formula & symmetry & system & theory & result \\
\hline
RuNbO4 & Cmmm & - & PW91 & D(E) averaged from about 0.4 eV below to about 0.4 eV above E_F 0.642 states/eV per atom \\
tetragonal B2Co2Y & I4/mmm, No. 139 & - & PBEsol & D(E) averaged from about 0.4 eV below to about 0.4 eV above E_F 0.380 states/eV per atom \\
tetragonal B2HfTa & P4/mmm, No. 123 & - & PBEsol & D(E) averaged from about 0.4 eV below to about 0.4 eV above E_F 0.329 states/eV per atom \\
NiRu3Si8 & Pm-3m & - & PBE & D(E) averaged from about 0.4 eV below to about 0.4 eV above E_F 0.492 states/eV per atom; NiSi2–RuSi2 mixing energy (Fm-3m endmembers as reference) -38.06 meV/atom \\
tetragonal copper dialuminide & I4/mmm, No. 139 & Ni_Cu defect, 1 in 9 & PBE+D3(BJ) & D(E) averaged from about 0.4 eV below to about 0.4 eV above E_F 0.351 states/eV per atom \\
Ti2CrN3 & Immm & Bi substituting for Ti, 10% Bi & LDA & D(E) averaged from about 0.4 eV below to about 0.4 eV above E_F 0.394 states/eV per atom; spin polarisation near the Fermi level -2.37 %; cell spin magnetic moment 9.831 Bohr magnetons; maximum spin magnetic moment on a single atom 2.406 Bohr magnetons \\
trigonal CGeSi2 & P3m1, No. 156 & - & LDA & D(E) averaged from about 0.4 eV below to about 0.4 eV above E_F 0.174 states/eV per atom \\
rhombohedral AlAs3Ga5Sb3 & R3, No. 146 & - & PBEsol & D(E) averaged from about 0.4 eV below to about 0.4 eV above E_F 0.053 states/eV per atom \\
TaMoSSe3 & P3m1 & Cl substituting for S, 1 in 4 & PBE+D3(BJ) & D(E) averaged from about 0.4 eV below to about 0.4 eV above E_F 0.270 states/eV per atom \\
trigonal tantalum digermanide & P3_212, No. 153 & - & PBEsol & D(E) averaged from about 0.4 eV below to about 0.4 eV above E_F 0.325 states/eV per atom \\
hexagonal CoRh & P-6m2, No. 187 & - & rSCAN & D(E) averaged from about 0.4 eV below to about 0.4 eV above E_F 0.842 states/eV per atom; spin polarisation near the Fermi level -41.37 %; maximum spin magnetic moment on a single atom 2.082 Bohr magnetons \\
VCo3N & Pm-3m & - & LDA & D(E) averaged from about 0.4 eV below to about 0.4 eV above E_F 1.360 states/eV per atom; spin polarisation near the Fermi level 30.56 %; maximum spin magnetic moment on a single atom 1.195 Bohr magnetons \\
trigonal AsIn2N & P3m1, No. 156 & Si_N defect (site 1 of 2), 25% Si & PBE & D(E) averaged from about 0.4 eV below to about 0.4 eV above E_F 0.183 states/eV per atom \\
beta-AgMgSb & - & neutral Mg_Ag defect, 24-atom cell & WC & D(E) averaged from about 0.4 eV below to about 0.4 eV above E_F 0.280 states/eV per atom \\
rhombohedral Al7Cu & R-3m, No. 166 & - & PBE & D(E) averaged from about 0.4 eV below to about 0.4 eV above E_F 0.370 states/eV per atom \\
cubic CSi7 & P-43m, No. 215 & - & r2SCAN & D(E) averaged from about 0.4 eV below to about 0.4 eV above E_F 0.056 states/eV per atom \\